DFT results

Q: What does hybrid DFT (HSE06) give for BaPdSr<sub>3</sub> [No. 107]?
A: The electronic density of states near the Fermi level (within about 0.2 eV) is 0.611 states/eV per atom.

Task: estimate the DFT (r2SCAN) result for Fe<sub>5</sub>Mn<sub>3</sub> [No. 155] (remark: doubtful: two programs disagree under PBEsol).
Answer: lattice parameter c 7.804 Å

Task: estimate the DFT-PBEsol result for Cd<sub>2</sub>Se<sub>2</sub>TeZn [No. 119].
Answer: V/N 27.9 Å³/atom

Task: estimate the HISS+SOC result for Sr2NH [P-3m1] (remark: without LO-TO splitting).
Answer: top zone-centre optical mode 752 1/cm

Q: What does LC-ωPBE give for AlIn<sub>4</sub>Sb<sub>5</sub> [No. 119]?
A: The computed band-gap energy is 4.71 eV.

Q: What does DFT (r2SCAN) give for B4N2PAs [P3m1]?
A: The lowest zone-centre optic mode frequency (negative when imaginary) is 155.4 1/cm.

Q: What does ωB97X give for Te4As3PI4 [P3m1] (+2.4% uniaxial strain along [1-100])?
A: The computed direct gap E<sub>g</sub>,dir is 4.793 eV.

Task: estimate the HSEsol result for ZrPdNiGe [F-43m].
Answer: V/N 14.8 Å³/atom